DFT results

Crystal; Case; Functional; Remark; Ir–H bond length [Å]; Smallest bonded Ir–Ir distance [Å]; Upper end of the Ir–Ir bond-length range [Å]; Length of the Ir-Ge bond to the adsorbed species [Å]
bare Ir(111) surface; "surface Ir atom (bonded to H and 9 Ir, and to Ge of the adsorbate; 0.1 Å above the adsorbate-free surface's top heavy atom; one of 3 alike) beside reacted GeH4 (split into GeH (on Ir) and 3 × H (on Ir)), adsorbate coverage of 0.98 per nm²"; r²SCAN+rVV10; other products may be lower; 1.79; 2.71; 2.83; 2.38